Compound; Symmetry; Case; Theory; Remark; Result
amorphous In-Ga-Zn oxide (In:Ga:Zn = 1:3:6); -; "In atom (with a share of the trapped electrons; neighbours O at 2.09, 2.29, 2.37 and 2.52 Å; nearest metal Zn at 2.97 Å; 1.81 Å from the defect) at an O vacancy (charge 0; the missing O was bonded to 2 In, 1 Ga and 1 Zn; nearest metals Zn at 1.8 Å, In at 1.8 Å, Ga at 2.3 Å, In at 2.6 Å and Zn at 3.3 Å)"; r2SCAN ΔSCF; "not checked against measurements; a learned potential made the glass; it may ionize in a larger cell"; In 3d BE shift vs. mean In BE of the defect-free film -0.73 eV
amorphous In-Ga-Zn oxide (In:Ga:Zn = 5:1:3); -; "In atom (with a share of the trapped electrons; neighbours O at 2.11, 2.23, 2.27 and 2.43 Å; nearest metal In at 2.82 Å; 4.17 Å from the defect) at interstitial H (charge -1; as a hydroxyl; nearest metals In at 2.4 Å, In at 2.6 Å, In at 2.6 Å, Ga at 2.7 Å and In at 3.0 Å)"; LAK ΔSCF on r2SCAN geometries; "not checked against measurements; a learned potential made the glass; the structure isn't a minimum in HSE06; it may ionize in a larger cell; metals trap two of the electrons, and in HSE06 such forms are almost never as stable as charge +1; without the cell's charged background, about 0.2 eV higher per unit of positive charge"; In 3d BE shift vs. mean In BE of the defect-free film -0.44 eV
amorphous In-Zn mixed oxide with a molar In-to-Zn ratio of 1:3; -; "In atom (with a share of the trapped electrons; neighbours O at 2.13, 2.25, 2.25 and 2.27 Å; nearest metal Zn at 2.70 Å; 4.24 Å from the defect) at interstitial H (charge -1; as a hydroxyl; nearest metals Zn at 2.2 Å, Zn at 2.3 Å, In at 2.5 Å, In at 2.6 Å and In at 2.6 Å)"; LAK ΔSCF on r2SCAN geometries; "not checked against measurements; a learned potential made the glass; it may ionize in a larger cell; metals trap two of the electrons, and in HSE06 such forms are almost never as stable as charge +1; includes a lasting rearrangement of the glass; without the cell's charged background, about 0.2 eV higher per unit of positive charge"; In 3d BE shift vs. mean In BE of the defect-free film -0.27 eV
amorphous In-Ga-Zn-O (In:Ga:Zn = 3:1:2); -; "In atom (with a share of the trapped electrons; neighbours O at 2.16, 2.20, 2.30 and 2.37 Å; nearest metal In at 2.81 Å; 4.07 Å from the defect) at interstitial H (charge -1; as a hydroxyl; nearest metals In at 2.6 Å, In at 2.7 Å, In at 3.0 Å, In at 3.0 Å and In at 3.1 Å)"; r2SCAN ΔSCF; "not checked against measurements; a learned potential made the glass; the structure isn't a minimum in HSE06; it may ionize in a larger cell; metals trap two of the electrons, and in HSE06 such forms are almost never as stable as charge +1; includes a lasting rearrangement of the glass; without the cell's charged background, about 0.2 eV higher per unit of positive charge"; In 3d BE shift vs. mean In BE of the defect-free film -0.45 eV
a-InGaZnO4 cooled at a rate of 270 × 10¹² K/s; -; "In atom (with a share of the trapped electrons; neighbours O at 2.19, 2.21, 2.22, 2.34 and 2.52 Å; nearest metal In at 2.66 Å; 4.64 Å from the defect) at an O vacancy holding one H (charge -1; as H on metal; the missing O was bonded to 1 In, 1 Ga and 1 Zn; nearest metals Zn at 1.5 Å, Ga at 2.0 Å, In at 2.8 Å, In at 3.2 Å and Ga at 3.3 Å)"; r2SCAN ΔSCF; "not checked against measurements; a learned potential made the glass; it may ionize in a larger cell; metals trap two of the electrons, and in HSE06 such forms are almost never as stable as charge +1; without the cell's charged background, about 0.2 eV higher per unit of positive charge"; In 3d BE shift vs. mean In BE of the defect-free film -0.44 eV
amorphous In-Ga-Zn-O (In:Ga:Zn = 10:1:1); -; metal atom (of those within 4 Å) whose 1s level changes most at an O vacancy (charge +2); HSE06 ΔSCF on r2SCAN geometries; "not checked against measurements; a learned potential made the glass; without the cell's charged background, about 0.2 eV higher per unit of positive charge; some sites aren't minima in HSE06; some sites include a lasting rearrangement of the glass"; "site-averaged In 3d CLS (16 In sites, site BE minus mean In BE in the defect-free film) 0.44 eV; lowest In 3d binding energy shift among 16 In sites with respect to the In average in the defect-free film -0.06 eV; In 3d core-level binding energy shift relative to the In average in the defect-free film (maximum over 16 sites where the atom is In) 0.98 eV"
amorphous In-Ga-Zn-O (In:Ga:Zn = 4:1:1); -; "In atom (neighbours O at 2.03, 2.04, 2.22 and 2.60 Å; H at 1.80 Å; nearest metal In at 3.32 Å; 1.8 Å from the defect) at an O vacancy holding one H (charge +1; as H on metal; the missing O was bonded to 4 In; nearest metals In at 2.0 Å, In at 2.1 Å, In at 2.2 Å, In at 2.8 Å and In at 3.7 Å)"; LAK ΔSCF on r2SCAN geometries; "not checked against measurements; a learned potential made the glass; without the cell's charged background, about 0.2 eV higher per unit of positive charge"; In 3d BE shift vs. mean In BE of the defect-free film 0.26 eV
amorphous SiO2/amorphous InGaZnO4 heterostructure; -; "In atom (bonded to 4 O at 1.95 to 2.19 Å; 3.0 Å from the defect's centre; 0.4 Å into the amorphous SiO2 from the interface) at an O vacancy with added F (charge +1; 1.3 Å into the amorphous InGaZnO4 from the interface) in a stack"; PBEsol ΔSCF on HSE06 geometries; "atoms' shifts narrowly missed their lab check; one small model of the interface; includes a wider rearrangement of the stack"; "ΔEB(In 3d) relative to the same atom in the defect-free system 0.81 eV; initial-state term of ΔEB(In 3d) relative to the same atom in the defect-free model 0.79 eV; final-state component of the In 3d CLS vs. the same atom in the defect-free cell 0.02 eV"
amorphous HfO2 on amorphous In3GaZn2O8; -; "In atom (bonded to 5 O at 2.09 to 2.18 Å; 1.5 Å into the amorphous In3GaZn2O8 from the interface) in a stack"; r2SCAN ΔSCF on HSE06 geometries; "atoms' shifts narrowly missed their lab check; one small model of the interface"; In 3d CLS vs. mean BE inside a-In3GaZn2O8 0.02 eV
diamond cubic Si; Fd-3m; In on Si's site next to Zn on Si's site, charge -1, atom: In with 3 Si at 2.52 Å and 1 Zn at 2.85 Å, part of the defect; HSE06 ΔSCF on r2SCAN geometries; "such values missed their lab check, which had only other elements; one k-point can split like atoms by about 0.3 eV"; ΔEB(In 3d) relative to In_Si (q = -1) 0.81 eV
amorphous Al2O3/amorphous InGaZnO4 heterostructure; -; "In atom (bonded to 4 O at 2.05 to 2.18 Å and 1 N at 2.19 Å; bonded to the added N; 1.0 Å into the amorphous InGaZnO4 from the interface) at an O vacancy with added N (charge +2; spin moment 1 μB; 2.6 Å into the amorphous InGaZnO4 from the interface) in a stack"; HSE06 ΔSCF; "atoms' shifts narrowly missed their lab check; one small model of the interface; the mean of any spin-split line; includes a wider rearrangement of the stack; atoms move off their sites"; ΔEB(In 3d) referenced to the average line position inside the a-InGaZnO4 layer without the defect 0.58 eV
amorphous In-Zn oxide (In:Zn = 1:2); -; "In atom (with a share of the trapped electrons; neighbours O at 2.14, 2.16, 2.21 and 2.21 Å; H at 2.37 Å; nearest metal In at 3.00 Å; 2.37 Å from the defect) at an O vacancy holding one H (charge -1; as H on metal; the missing O was bonded to 2 In and 2 Zn; nearest metals Zn at 1.9 Å, Zn at 2.0 Å, In at 2.2 Å, In at 2.4 Å and Zn at 3.3 Å)"; LAK ΔSCF on r2SCAN geometries; "not checked against measurements; a learned potential made the glass; it may ionize in a larger cell; metals trap two of the electrons, and in HSE06 such forms are almost never as stable as charge +1; without the cell's charged background, about 0.2 eV higher per unit of positive charge"; In 3d BE shift vs. mean In BE of the defect-free film -0.36 eV
amorphous In-Ga-Zn oxide (In:Ga:Zn = 2:1:1); -; "In atom (neighbours O at 2.09, 2.12, 2.21 and 2.23 Å; H at 1.74 Å; nearest metal Zn at 3.28 Å; 1.74 Å from the defect) at interstitial H (charge -1; as H on metal; nearest metals In at 1.7 Å, Zn at 2.3 Å, Ga at 3.0 Å, In at 3.4 Å and In at 3.4 Å)"; LAK ΔSCF on r2SCAN geometries; "not checked against measurements; a learned potential made the glass; usually not the lowest form at this charge; without the cell's charged background, about 0.2 eV higher per unit of positive charge"; In 3d BE shift vs. mean In BE of the defect-free film -0.54 eV
amorphous HfO2/amorphous In2O3 heterostructure; -; "In atom (bonded to 5 O at 2.09 to 2.19 Å; 2.6 Å from the defect's centre; 2.4 Å into the amorphous In2O3 from the interface) at an O vacancy with added 2 H (charge +4; 2.1 Å into the amorphous In2O3 from the interface) in a stack"; r2SCAN ΔSCF on HSE06 geometries; "atoms' shifts narrowly missed their lab check; one small model of the interface; the passivant doesn't stay bonded at the defect"; ΔEB(In 3d) relative to the same atom in the defect-free system 0.78 eV
amorphous In-Ga-Zn-O (In:Ga:Zn = 3:1:1); -; "In atom (neighbours O at 2.03, 2.08, 2.20 and 2.36 Å; H at 1.86 Å; nearest metal In at 3.09 Å; 1.86 Å from the defect) at an O vacancy holding two H (charge +2; as one H on metal and a hydroxyl; the missing O was bonded to 2 In and 2 Zn; nearest metals In at 2.0 Å, Zn at 2.2 Å, In at 2.4 Å, Zn at 2.7 Å and Zn at 3.1 Å)"; HSE06 ΔSCF on r2SCAN geometries; "not checked against measurements; a learned potential made the glass; without the cell's charged background, about 0.2 eV higher per unit of positive charge"; In 3d BE shift vs. mean In BE of the defect-free film 0.52 eV
glassy In2O3; -; "In atom (with a share of the trapped electrons; neighbours O at 2.08, 2.12, 2.31 and 2.39 Å; nearest metal In at 2.80 Å; 1.97 Å from the defect) at an O vacancy (charge 0; the missing O was bonded to 4 In; nearest metals In at 1.8 Å, In at 2.0 Å, In at 2.6 Å, In at 3.0 Å and In at 3.7 Å)"; HSE06 ΔSCF on r2SCAN geometries; "not checked against measurements; a learned potential made the glass; it may ionize in a larger cell"; In 3d BE shift vs. mean In BE of the defect-free film -0.22 eV
amorphous In-Ga-Zn oxide (In:Ga:Zn = 2:3:1); -; "In atom (with a share of the trapped electrons; neighbours O at 2.12, 2.15, 2.23 and 2.42 Å; nearest metal In at 2.95 Å; 1.82 Å from the defect) at an O vacancy holding one H (charge -1; as H on metal; the missing O was bonded to 2 In, 1 Ga and 1 Zn; nearest metals In at 1.5 Å, In at 1.8 Å, In at 2.6 Å, In at 2.8 Å and Ga at 3.4 Å)"; HSE06 ΔSCF on r2SCAN geometries; "not checked against measurements; a learned potential made the glass; metals trap two of the electrons, and in HSE06 such forms are almost never as stable as charge +1; without the cell's charged background, about 0.2 eV higher per unit of positive charge"; In 3d BE shift vs. mean In BE of the defect-free film 0.22 eV
amorphous In-Ga-Zn oxide (In:Ga:Zn = 2:1:2); -; "In atom (with a share of the trapped electrons; neighbours O at 2.09, 2.15, 2.26 and 2.35 Å; nearest metal In at 2.81 Å; 2.55 Å from the defect) at interstitial H (charge -1; as a hydroxyl; nearest metals Zn at 2.3 Å, Zn at 2.4 Å, In at 2.5 Å, In at 2.7 Å and In at 3.3 Å)"; r2SCAN ΔSCF; "not checked against measurements; a learned potential made the glass; metals trap two of the electrons, and in HSE06 such forms are almost never as stable as charge +1; includes a lasting rearrangement of the glass; without the cell's charged background, about 0.2 eV higher per unit of positive charge"; In 3d BE shift vs. mean In BE of the defect-free film -0.41 eV
amorphous In-Ga-Zn-O (In:Ga:Zn = 4:2:3); -; "In atom (neighbours O at 2.03, 2.16, 2.28, 2.34 and 2.38 Å; H at 1.87 Å; nearest metal In at 3.17 Å; 1.87 Å from the defect) at interstitial H (charge -1; as H on metal; nearest metals In at 1.9 Å, In at 1.9 Å, Ga at 2.8 Å, Ga at 2.9 Å and In at 3.2 Å)"; LAK ΔSCF on r2SCAN geometries; "not checked against measurements; a learned potential made the glass; usually not the lowest form at this charge; without the cell's charged background, about 0.2 eV higher per unit of positive charge"; In 3d BE shift vs. mean In BE of the defect-free film 0.08 eV
amorphous In-Ga mixed oxide with a molar In-to-Ga ratio of 1:1; -; "In atom (neighbours O at 2.11, 2.19, 2.22, 2.26, 2.28 and 2.44 Å; nearest metal Ga at 3.13 Å), undefected host, quenched structure no. 4"; LAK ΔSCF on r2SCAN geometries; "not checked against measurements; a learned potential made the glass"; In 3d BE shift vs. mean In BE of the defect-free film 0.55 eV
amorphous In-Zn mixed oxide with a molar In-to-Zn ratio of 2:1; -; "In atom (with a share of the trapped electrons; neighbours O at 2.03, 2.18, 2.18 and 2.39 Å; nearest metal In at 2.83 Å; 1.65 Å from the defect) at an O vacancy (charge 0; the missing O was bonded to 3 In; nearest metals In at 1.6 Å, In at 2.0 Å, In at 2.3 Å, In at 3.6 Å and In at 3.6 Å)"; r2SCAN ΔSCF; "not checked against measurements; a learned potential made the glass; it may ionize in a larger cell"; In 3d BE shift vs. mean In BE of the defect-free film -0.49 eV
amorphous In-Ga mixed oxide with a molar In-to-Ga ratio of 3:1; -; "In atom (with a share of the trapped electrons; neighbours O at 2.14, 2.17, 2.19 and 2.22 Å; nearest metal In at 2.71 Å; 3.7 Å from the defect) at an O vacancy holding one H (charge -1; as H on metal; the missing O was bonded to 2 In and 2 Ga; nearest metals Ga at 2.0 Å, In at 2.2 Å, In at 2.4 Å, Ga at 2.5 Å and Ga at 3.3 Å)"; r2SCAN ΔSCF; "not checked against measurements; a learned potential made the glass; it may ionize in a larger cell; metals trap two of the electrons, and in HSE06 such forms are almost never as stable as charge +1; includes a lasting rearrangement of the glass; without the cell's charged background, about 0.2 eV higher per unit of positive charge"; In 3d BE shift vs. mean In BE of the defect-free film -0.52 eV
amorphous In-Ga-Zn-O (In:Ga:Zn = 5:1:6); -; "In atom (with a share of the trapped electrons; neighbours O at 2.04, 2.10 and 2.25 Å; nearest metal Zn at 2.83 Å; 1.65 Å from the defect) at an O vacancy (charge 0; the missing O was bonded to 2 In and 2 Zn; nearest metals In at 1.6 Å, Zn at 1.8 Å, Zn at 2.1 Å, In at 2.3 Å and Ga at 3.7 Å)"; HSE06 ΔSCF on r2SCAN geometries; "not checked against measurements; a learned potential made the glass"; In 3d BE shift vs. mean In BE of the defect-free film -0.46 eV
amorphous In-Ga-Zn-O (In:Ga:Zn = 1:2:1); -; "In atom (neighbours O at 2.14, 2.15, 2.17, 2.19, 2.34 and 2.36 Å; nearest metal Zn at 2.93 Å), undefected host, quenched structure no. 2"; HSE06 ΔSCF on r2SCAN geometries; "not checked against measurements; a learned potential made the glass"; In 3d BE shift vs. mean In BE of the defect-free film 0.04 eV